Mg2Ge2PAs3 (C2)
functional: r²SCAN
bulk elastic modulus: 63 GPa

Hf4Pt3Au (Pm), Ni dopant on an Au site, 1 out of 4
functional: PBEsol
substitution energy: 0.08 eV